Calculated properties

Formula	Symmetry	Case	Functional	Remark	Work function [eV]
Ag₄Zn₅	I4/mmm	(100) surface plane, 4.1 Å film	PBEsol	-	4.06
CaBe2Ge2-type CeNi₂As₂	-	(100) surface plane, 6.3 Å film	r2SCAN	-	4.01
GeC	P6̄m2	(112̄0) surface plane, 4.8 Å film	r2SCAN+D3(BJ)	-	4.77
FeRh₂Al₈	-	thin film exposing the (001) face, about 11 Å thick (on the ordered crystal's own axes)	SCAN+rVV10	not the ground state; doubtful	4.72
Hf₂NbTe₆	-	neutral vacancy on the Te sublattice (next to 1 Hf and 2 Nb) in a sheet, 27-atom cell	LDA	doubtful: the result may have an error that comes from the set-up or the analysis	4.90
Sr₅Mg	-	thin film exposing the (101̄0) face, about 12 Å thick ({11-20} on the underlying hexagonal axes), with Ba for the outermost Sr	HSE06	-	2.38
Au₂Pd₃Sn₂	C2/m	(001) surface plane, 19.6 Å film	HSE06	-	4.50
PtSi	-	thin film exposing the (110) face, about 8 Å thick, with Ge for the outermost Si	HSE06	-	4.73
Ta₅Rh₄Pd	P4/mmm	(101) surface plane, 11.2 Å film	HSE03	-	4.06
NpTe	Pm3̄m	(110) surface plane, 10.4 Å film	HSE06	doubtful: this k-mesh is coarse for a metal	3.12
ThSe	-	thin film exposing the (110) face, about 10 Å thick	r2SCAN	-	2.33
Ti₂Ga₃	P4/m	(100) surface plane, 21.7 Å film	HSE06	-	4.09